Simulation summary

## amorphous In-Ga-Zn-O (In:Ga:Zn = 1:1:2), Zn atom (bonded to 4 O at 1.95 to 2.17 Å), pristine, quenched model 6
r2SCAN meta-GGA results
remark: such values missed their lab check; a learned potential made the glass
⁶⁷Zn quadrupolar coupling constant C_Q: 30.3 MHz
quadrupolar asymmetry: 0.09

## amorphous In-Ga-Zn-O (In:Ga:Zn = 5:1:6), Zn atom (bonded to 4 O; 3.47 Å from the defect) at interstitial H (charge -1; as a hydroxyl; nearest metals Zn at 2.3 Å, Zn at 2.4 Å, In at 2.7 Å, In at 2.7 Å and In at 3.1 Å)
LAK on r²SCAN geometries results
remark: such values missed their lab check; a learned potential made the glass; metals trap two of the electrons, and in HSE06 such forms are almost never as stable as charge +1; includes a lasting rearrangement of the glass
⁶⁷Zn quadrupolar coupling constant C_Q: 19.9 MHz

## amorphous InGaZnO$_4$ generated with a cooling rate of 270 K/ps, Zn atom (bonded to 5 O; to 4 O without the defect; 3.61 Å from the defect) at an O vacancy (charge 0; the missing O was bonded to 2 In and 1 Ga; nearest metals Ga at 1.1 Å, In at 2.0 Å, In at 3.0 Å, Zn at 3.2 Å and In at 3.6 Å)
r2SCAN meta-GGA results
remark: such values missed their lab check; a learned potential made the glass; includes a lasting rearrangement of the glass
⁶⁷Zn quadrupolar coupling constant C_Q: 11.9 MHz
quadrupolar asymmetry: 0.89

## amorphous In-Ga-Zn-O (In:Ga:Zn = 1:3:6), Zn atom (bonded to 4 O; 3.60 Å from the defect) at an O vacancy holding one H (charge -1; as H on metal; the missing O was bonded to 1 In, 2 Ga and 1 Zn; nearest metals Ga at 1.7 Å, Ga at 1.7 Å, Zn at 1.9 Å, In at 2.6 Å and Ga at 3.2 Å)
HSE06 on r²SCAN geometries results
remark: such values missed their lab check; a learned potential made the glass; metals trap two of the electrons, and in HSE06 such forms are almost never as stable as charge +1
⁶⁷Zn quadrupolar coupling constant C_Q: 48.5 MHz

## amorphous In-Ga-Zn-O (In:Ga:Zn = 1:1:4), Zn atom (bonded to 4 O at 1.93 to 1.99 Å), pristine, quenched model 2
LAK on r²SCAN geometries results
remark: such values missed their lab check; a learned potential made the glass
⁶⁷Zn quadrupolar coupling constant C_Q: 10.2 MHz

## amorphous In-Ga-Zn-O (In:Ga:Zn = 3:1:1), Zn atom (bonded to 4 O at 1.92 to 2.11 Å), pristine, quenched model 3
r²SCAN with semicore states results
remark: such values missed their lab check; a learned potential made the glass
⁶⁷Zn quadrupolar coupling constant C_Q: -31.5 MHz

## indium zinc oxide (amorphous, 1 In per 3 Zn), Zn atom (bonded to 4 O; 3.90 Å from the defect) at an O vacancy (charge 0; the missing O was bonded to 1 In and 3 Zn; nearest metals Zn at 1.8 Å, Zn at 1.8 Å, Zn at 1.8 Å, In at 2.2 Å and Zn at 3.1 Å)
HSE06 on r²SCAN geometries results
remark: such values missed their lab check; a learned potential made the glass; includes a lasting rearrangement of the glass
⁶⁷Zn quadrupolar coupling constant C_Q: -19.9 MHz

## amorphous In-Ga-Zn oxide (In:Ga:Zn = 4:2:3), Zn atom (bonded to 4 O; 3.29 Å from the defect) at an O vacancy holding two H (charge +2; as one H on metal and a hydroxyl; the missing O was bonded to 3 In and 1 Zn; nearest metals In at 2.0 Å, Zn at 2.1 Å, In at 2.3 Å, In at 2.7 Å and Ga at 3.1 Å)
r2SCAN meta-GGA results
remark: such values missed their lab check; a learned potential made the glass
⁶⁷Zn quadrupolar coupling constant C_Q: 12.0 MHz
quadrupolar asymmetry: 0.41